compound, system, functional, remark, shortest distance from the molecule's I to the surface's Si [Å], height of the precursor's Si above the undisturbed layer's top heavy atom [Å], net Bader charge of the adsorbed molecule [e]
amorphous SiO₂ with 4.1×10¹⁴ OH/cm², "SiH2I2 adsorbed on a full inhibitor layer of (dimethylamino)trimethylsilane (bound by SiMe3(NMe2) + H* → SiC3H9* + C2H7N; 2.8 per nm²), less one molecule per cell,, 1.45 nm² supercell", r2SCAN+rVV10, one patch of a glass that a learned potential made; the slab has a lower form, 4.01, 0.3, 0.04